| crystal | space group | system | method | remark | result |
|---|---|---|---|---|---|
| MnCoF4 | Cmm2 | - | HSEsol | doubtful | calculated largest gap near E_F 4.713 eV |
| CaSr3 | Pm-3m | (111) surface, 6.8 Å film | GGA-PBE | - | electron work function 2.58 eV |
| ordered NbTe1.5S0.5 | - | ultrathin sheet | GGA-PBEsol | - | mean density of states in a window of roughly ±0.4 eV centred on E_F 0.783 states/eV per atom |
| ordered Sn0.5Ge0.5S0.5Se1.5 | P3m1 | Ta incorporated on the Sn sublattice (Ta_{Sn}), -1.6% biaxial strain in the (0001) plane, 1/4 doping | GGA-PBE | - | calculated energy of the lowest unoccupied state relative to the highest occupied state 0.000 eV |